ordered Hg0.4Cd0.6S0.6Te0.4 (space group R3m, No. 160)
functional: r2SCAN
second-order elastic constant C44: 11.79 GPa
VRH Poisson's ratio: 0.368
longitudinal sound speed in the polycrystalline material: 3.322 km/s
transverse elastic wave velocity in the polycrystal: 1.518 km/s
θ_D from elastic constants: 165.2 K

CdZn5S5Se (space group P3m1, No. 156)
functional: Stillinger-Weber (force field)
second-order elastic constant C44: 28.38 GPa
VRH Poisson's ratio: 0.326
longitudinal sound speed in the polycrystalline material: 5.273 km/s
transverse elastic wave velocity in the polycrystal: 2.680 km/s
θ_D from elastic constants: 323.5 K

CdO (space group P3221), on the lattice of HgO
functional: rev-vdW-DF2
remark: doubtful: a control may not isolate what it is meant to, or may not be quite as described
second-order elastic constant C44: 23.55 GPa

CsBaP (space group F-43m)
functional: LDA
second-order elastic constant C44: 3.57 GPa
VRH Poisson's ratio: 0.383
longitudinal sound speed in the polycrystalline material: 2.755 km/s
transverse elastic wave velocity in the polycrystal: 1.200 km/s
θ_D from elastic constants: 120.1 K

MoReGaC (space group P-3m1, No. 164), with the lattice vectors of MoMnGaC
functional: PET-OMat-S (machine-learned potential)
second-order elastic constant C44: 155.7 GPa
VRH Poisson's ratio: 0.351
longitudinal sound speed in the polycrystalline material: 5.661 km/s
transverse elastic wave velocity in the polycrystal: 2.713 km/s
θ_D from elastic constants: 393.5 K

In5P2BiSb2 (space group R3m, No. 160)
functional: SevenNet-0 (machine-learned potential)
second-order elastic constant C44: 11.89 GPa
VRH Poisson's ratio: 0.358
longitudinal sound speed in the polycrystalline material: 3.085 km/s
transverse elastic wave velocity in the polycrystal: 1.450 km/s
θ_D from elastic constants: 151.6 K

Ta5In2C3 (space group R-3m, No. 166)
functional: PET-OMAD-S (machine-learned potential)
second-order elastic constant C44: 111.0 GPa
VRH Poisson's ratio: 0.280
longitudinal sound speed in the polycrystalline material: 4.804 km/s
transverse elastic wave velocity in the polycrystal: 2.655 km/s
θ_D from elastic constants: 362.0 K

Ce2PdRh5B2 (space group I4/mmm, No. 139)
functional: MACE-MPA-0 (machine-learned potential)
second-order elastic constant C44: 36.39 GPa
VRH Poisson's ratio: 0.367
longitudinal sound speed in the polycrystalline material: 5.035 km/s
transverse elastic wave velocity in the polycrystal: 2.307 km/s
θ_D from elastic constants: 312.3 K